NiGeO3 in No. 148 was studied in r2SCAN+U, where its highest magnetic moment on any atom equals 1.70 μB, its saturation magnetization equals 0.00 T and its energy change from FM to the most stable non-FM ordering equals -3 meV per magnetic atom.
Within r2SCAN+rVV10, Ta2SiO7 in No. 5 is found to have a V/N of 12 Å^3/atom.